{"compound": "Ru(PF₃)₅ + O₂ + H₂ thermal ALD of Ru on an Ru(0001) substrate, reactants dosed in the order listed", "system": "doses: 10 Pa for 2 s then 100 Pa for 10 s then 100 Pa for 10 s, with 5 s purges", "method": "a mean-field microkinetic model on optB88-vdW//rev-vdW-DF2 (worse than guessing on published processes)", "remark": "this model missed its lab check; no growth of Ru; that may be false, as this functional puts deposition too far uphill; not yet steady", "net Ru growth per cycle (400 °C) [atoms/nm²]": 0.011}